Computed values

1. (100)-oriented CrB-type scandium monosilicide surface, 5.9 Å thin film: r2SCAN meta-GGA WF 4.00 eV
2. (110)-oriented Ag1 Pt1 Sc1 Zn1 surface (space group F4̄3m), 4.5 Å thin film: r2SCAN meta-GGA surface energy σ 1.14 J m-2
3. trititanium aluminide (Ti₃Al) (space group Pmmn): HSEsol computed band gap 0.00 eV; vs experiment: Ti3Al (P63/mmc): band gap = 0 eV (metallic, no gap)
4. MgScCuZn (space group F-43m): r2SCAN meta-GGA density of states N(E) averaged over approximately E_F ± 0.4 eV 0.473 states/eV per atom
5. Ga4 S2 Se3 (space group C2/m): r2SCAN meta-GGA density of states N(E) averaged over approximately E_F ± 0.4 eV 0.199 states/eV per atom
6. Co1 Ir3 La2 (space group R3̄m): HSE06 hybrid DFT formation energy per atom -0.50 eV atom⁻¹
7. (010)-oriented Ca2 Rh2 Sb1 surface (space group C2/c), 11.3 Å thin film: DFT (PBEsol) surface energy σ 1.24 J m-2
8. Hf1 N2 Zn1 (space group R3̄m): HSE03 computed direct band gap 3.000 eV